Calculations on an O atom (bonded to 1 In, 2 Ga and 1 Zn at 1.91 to 2.34 Å) in amorphous oxide with a metal composition of In:Ga:Zn = 2:3:1 (quenched, defect-free, sample ID 8) with LAK on r²SCAN geometries (remark: such values missed their lab check; a learned potential made the glass; the sign means little, as η is near 1) yield a C_Q(¹⁷O) of -1.85 MHz. With LAK on r²SCAN geometries, we obtain for an O atom (bonded to 3 In and 1 Ga; to 2 In and 1 Ga without the defect; 3.07 Å from the defect) at an O vacancy (charge 0; the missing O was bonded to 4 In; nearest metals In at 1.8 Å, In at 2.0 Å, In at 2.4 Å, In at 2.7 Å and In at 3.6 Å) in amorphous oxide with a metal composition of In:Ga:Zn = 4:1:1 (remark: such values missed their lab check; a learned potential made the glass; it may ionize in a larger cell) a C_Q(¹⁷O) of 3.80 MHz. Calculations on an O atom (bonded to 3 In and 1 Zn; 3.17 Å from the defect) at an O vacancy (charge 0; the missing O was bonded to 2 In and 2 Zn; nearest metals In at 1.5 Å, Zn at 1.9 Å, Zn at 2.4 Å, In at 2.5 Å and Zn at 2.9 Å) in indium zinc oxide (amorphous, 1 In per 2 Zn) with LAK on r²SCAN geometries (remark: such values missed their lab check; a learned potential made the glass; includes a lasting rearrangement of the glass) yield a C_Q(¹⁷O) of -3.42 MHz. With r²SCAN with semicore states, we obtain for an O atom (bonded to 1 In and 3 Zn at 1.96 to 2.12 Å) in indium zinc oxide (amorphous, 1 In per 5 Zn) (quenched, defect-free, sample ID 5) (remark: such values missed their lab check; a learned potential made the glass) a C_Q(¹⁷O) of 1.97 MHz. Calculations on an O atom (bonded to 1 Ga and 3 Zn at 1.93 to 2.04 Å) in gallium zinc oxide (amorphous, 1 Ga per 2 Zn) (quenched, defect-free, sample ID 6) with r²SCAN with semicore states (remark: such values missed their lab check; a learned potential made the glass) yield a C_Q(¹⁷O) of 1.36 MHz. With LAK on r²SCAN geometries, we obtain for an O atom (bonded to 2 Ga; 2.81 Å from the defect) at interstitial H (charge -1; as H on metal; nearest metals Ga at 1.6 Å, Ga at 2.3 Å, Ga at 2.4 Å, Ga at 2.8 Å and Ga at 3.0 Å) in indium gallium oxide (amorphous, 1 In per 5 Ga) (remark: such values missed their lab check; a learned potential made the glass; usually not the lowest form at this charge) a C_Q(¹⁷O) of -5.53 MHz. With LAK on r²SCAN geometries, we obtain for an O atom (bonded to 4 In; 3.02 Å from the defect) at an O vacancy (charge +2; the missing O was bonded to 2 In and 1 Zn; nearest metals Zn at 2.3 Å, In at 2.5 Å, In at 2.9 Å, Zn at 3.2 Å and In at 3.2 Å) in indium zinc oxide (amorphous, 5 In per 1 Zn) (remark: such values missed their lab check; a learned potential made the glass; the sign means little, as η is near 1) a C_Q(¹⁷O) of -1.82 MHz. With r²SCAN with semicore states, we obtain for an O atom (bonded to 1 In and 3 Zn at 1.93 to 2.12 Å) in amorphous oxide with a metal composition of In:Ga:Zn = 1:3:6 (quenched, defect-free, sample ID 7) (remark: such values missed their lab check; a learned potential made the glass) a C_Q(¹⁷O) of 0.86 MHz. With r²SCAN, we obtain for an O atom (bonded to 2 Ga; to 1 In and 2 Ga without the defect; 1.99 Å from the defect) at interstitial H (charge -1; as a hydroxyl; nearest metals Zn at 2.5 Å, Ga at 2.5 Å, Ga at 2.6 Å, Zn at 2.9 Å and Ga at 3.1 Å) in amorphous oxide with a metal composition of In:Ga:Zn = 1:2:1 (remark: such values missed their lab check; a learned potential made the glass; it may ionize in a larger cell; metals trap two of the electrons, and in HSE06 such forms are almost never as stable as charge +1; includes a lasting rearrangement of the glass) a C_Q(¹⁷O) of -5.91 MHz and a quadrupolar asymmetry of 0.17. Calculations on an O atom (bonded to 2 In and 2 Zn; 2.57 Å from the defect) at interstitial H (charge +1; as a hydroxyl; nearest metals In at 2.6 Å, In at 2.6 Å, Zn at 2.7 Å, Zn at 2.7 Å and In at 3.0 Å) in amorphous oxide with a metal composition of In:Ga:Zn = 5:1:6 with HSE06 on r²SCAN geometries (remark: such values missed their lab check; a learned potential made the glass) yield a C_Q(¹⁷O) of 4.48 MHz. Calculations on an O atom (bonded to 3 Ga at 1.80 to 1.88 Å) in gallium zinc oxide (amorphous, 5 Ga per 1 Zn) (quenched, defect-free, sample ID 4) with LAK on r²SCAN geometries (remark: such values missed their lab check; a learned potential made the glass) yield a C_Q(¹⁷O) of 4.36 MHz. With LAK on r²SCAN geometries, we obtain for an O atom (bonded to 1 In, 1 Ga and 1 Zn; 2.95 Å from the defect) at interstitial H (charge -1; as H on metal; nearest metals In at 1.9 Å, In at 2.1 Å, Ga at 2.8 Å, In at 3.0 Å and Ga at 3.0 Å) in amorphous In-Ga-Zn oxide (In:Ga:Zn = 1:4:1) (remark: such values missed their lab check; a learned potential made the glass; usually not the lowest form at this charge) a C_Q(¹⁷O) of 5.22 MHz. With LAK on r²SCAN geometries, we obtain for an O atom (bonded to 2 In and 2 Zn; 2.75 Å from the defect) at interstitial H (charge -1; as H on metal; nearest metals Zn at 1.8 Å, In at 1.9 Å, In at 2.9 Å, In at 3.3 Å and In at 3.4 Å) in amorphous In-Ga-Zn oxide (In:Ga:Zn = 10:1:1) (remark: such values missed their lab check; a learned potential made the glass; the structure isn't a minimum in HSE06; usually not the lowest form at this charge) a C_Q(¹⁷O) of 2.46 MHz. Calculations on an O atom (bonded to 1 Ga and 3 Zn; 2.59 Å from the defect) at an O vacancy (charge +2; the missing O was bonded to 1 Ga and 2 Zn; nearest metals Zn at 2.0 Å, Zn at 2.7 Å, Ga at 2.7 Å, Zn at 2.8 Å and Zn at 3.0 Å) in amorphous Ga-Zn oxide (Ga:Zn = 1:5) with LAK on r²SCAN geometries (remark: such values missed their lab check; a learned potential made the glass; includes a lasting rearrangement of the glass) yield a C_Q(¹⁷O) of 3.04 MHz. Calculations on an O atom (bonded to 1 In and 3 Zn; 3.12 Å from the defect) at an O vacancy with one H 2.1 Å away (charge -1; as H on metal; the missing O was bonded to 2 In and 2 Zn; the metals nearest to the vacant site are Zn at 1.7 Å, In at 2.0 Å, Zn at 2.3 Å, In at 2.6 Å and Zn at 2.6 Å) in amorphous In-Zn oxide (In:Zn = 1:3) with r²SCAN (remark: such values missed their lab check; a learned potential made the glass; it may ionize in a larger cell; metals trap two of the electrons, and in HSE06 such forms are almost never as stable as charge +1; the sign means little, as η is near 1) yield a C_Q(¹⁷O) of -2.46 MHz and a quadrupolar asymmetry of 0.95. With LAK on r²SCAN geometries, we obtain for an O atom (bonded to 2 In and 1 Ga; 3.60 Å from the defect) at an O vacancy (charge +2; the missing O was bonded to 3 Ga; nearest metals Ga at 2.2 Å, Ga at 2.5 Å, Ga at 2.6 Å, Ga at 2.8 Å and Ga at 3.1 Å) in amorphous In-Ga oxide (In:Ga = 2:1) (remark: such values missed their lab check; a learned potential made the glass; the structure isn't a minimum in HSE06) a C_Q(¹⁷O) of 4.55 MHz. Calculations on an O atom (bonded to 2 In and 1 Zn; to 3 In and 1 Zn without the defect; 3.44 Å from the defect) at an O vacancy (charge +2; the missing O was bonded to 3 In and 1 Zn; nearest metals Zn at 2.1 Å, In at 2.5 Å, In at 2.6 Å, In at 2.8 Å and Zn at 3.1 Å) in amorphous In-Ga-Zn oxide (In:Ga:Zn = 5:1:3) with HSE06 on r²SCAN geometries (remark: such values missed their lab check; a learned potential made the glass; includes a lasting rearrangement of the glass) yield a C_Q(¹⁷O) of 4.65 MHz. Calculations on an O atom (bonded to 2 Ga and 1 Zn; 3.08 Å from the defect) at interstitial H (charge -1; as H on metal; nearest metals Ga at 1.6 Å, Ga at 2.7 Å, Zn at 2.8 Å, Zn at 3.0 Å and Ga at 3.0 Å) in gallium zinc oxide (amorphous, 2 Ga per 1 Zn) with r²SCAN (remark: such values missed their lab check; a learned potential made the glass; usually not the lowest form at this charge; includes a lasting rearrangement of the glass) yield a C_Q(¹⁷O) of 5.29 MHz and a quadrupolar asymmetry of 0.70. With HSE06 on r²SCAN geometries, we obtain for an O atom (bonded to 2 In and 2 Ga; 3.87 Å from the defect) at an O vacancy holding two H (charge 0; as two H on metals; the missing O was bonded to 3 In and 1 Ga; nearest metals In at 1.9 Å, In at 2.1 Å, Ga at 2.4 Å, In at 2.5 Å and In at 3.9 Å) in indium gallium oxide (amorphous, 1 In per 1 Ga) (remark: such values missed their lab check; a learned potential made the glass; the sign means little, as η is near 1) a C_Q(¹⁷O) of -2.41 MHz. Calculations on an O atom (bonded to 2 In and 1 Zn; 3.48 Å from the defect) at an O vacancy (charge 0; the missing O was bonded to 3 In and 1 Zn; nearest metals In at 1.6 Å, In at 2.1 Å, In at 2.4 Å, Zn at 2.7 Å and In at 3.7 Å) in indium zinc oxide (amorphous, 2 In per 1 Zn) with HSE06 on r²SCAN geometries (remark: such values missed their lab check; a learned potential made the glass; it may ionize in a larger cell) yield a C_Q(¹⁷O) of 4.76 MHz. With r²SCAN, we obtain for an O atom (of a hydroxyl; neighbours Zn at 1.90 Å (which has 4 O), In at 2.14 Å (5 O); H at 0.972 Å; 0.97 Å from the defect) at interstitial H (charge +1; as a hydroxyl; nearest metals Zn at 2.5 Å, In at 2.7 Å, Zn at 3.0 Å, Zn at 3.1 Å and Ga at 3.4 Å) in low-density amorphous InGaZnO4 (5.24 g/cm³) (remark: such values missed their lab check; a learned potential made the glass; includes a lasting rearrangement of the glass) a C_Q(¹⁷O) of 7.23 MHz and a quadrupolar asymmetry of 0.69. With r²SCAN, we obtain for an O atom (bonded to 3 In and 1 Zn; 3.53 Å from the defect) at an O vacancy (charge +2; the missing O was bonded to 1 In, 1 Ga and 2 Zn; nearest metals Ga at 2.3 Å, Zn at 2.3 Å, Zn at 2.5 Å, In at 2.6 Å and Zn at 3.1 Å) in amorphous In-Ga-Zn oxide (In:Ga:Zn = 3:2:1) (remark: such values missed their lab check; a learned potential made the glass) a C_Q(¹⁷O) of -3.26 MHz and a quadrupolar asymmetry of 0.17. Calculations on an O atom (bonded to 3 In and 1 Zn; 2.71 Å from the defect) at an O vacancy holding two H (charge +2; as one H on metal and a hydroxyl; the missing O was bonded to 2 In and 2 Zn; nearest metals Zn at 1.9 Å, In at 2.1 Å, Zn at 2.6 Å, In at 3.0 Å and In at 3.6 Å) in indium zinc oxide (amorphous, 1 In per 1 Zn) with r²SCAN (remark: such values missed their lab check; a learned potential made the glass) yield a C_Q(¹⁷O) of -1.29 MHz and a quadrupolar asymmetry of 0.60. With HSE06 on r²SCAN geometries, we obtain for an O atom (bonded to 1 In and 2 Zn; 3.26 Å from the defect) at interstitial H (charge -1; as a hydroxyl; nearest metals Zn at 2.2 Å, In at 2.4 Å, Zn at 2.4 Å, Zn at 2.7 Å and Zn at 3.0 Å) in amorphous oxide with a metal composition of In:Ga:Zn = 1:1:2 (remark: such values missed their lab check; a learned potential made the glass; it may ionize in a larger cell; metals trap two of the electrons, and in HSE06 such forms are almost never as stable as charge +1) a C_Q(¹⁷O) of 5.09 MHz.